DFT results

formula  system  method  remark  I 3d5/2 BE (vs. EF, one-point calibration to experiment) [eV]
bare (100) face of TiN  I atom (bonded to Ti of the surface) of reacted HI (split into I (on Ti) and H (on Ti)), θ = 0.86 nm⁻²  PBEsol ΔSCF on r2SCAN+rVV10 geometries  its lab check passed, but had no case like this; other products may be lower  618.98